When AuRhSe₂ in P6₃/mmc (+6.75% [0001]/[11-20] shear strain) is calculated with HSE06 hybrid DFT, the theoretical band gap is 0.88 eV. We ran HSE06+D3 on Bi3SbSeTe5 in Pm and found that its theoretical band gap is 0.58 eV.